Task: estimate the r2SCAN+rVV10 result for BeGa2Se4 (space group I-42m).
Answer: magnetic moment 0.00 μB/atom

Q: What does r2SCAN+rVV10 give for Sc2SnS4 (space group C2/m)?
A: The magnetic moment is 0.00 μB/atom.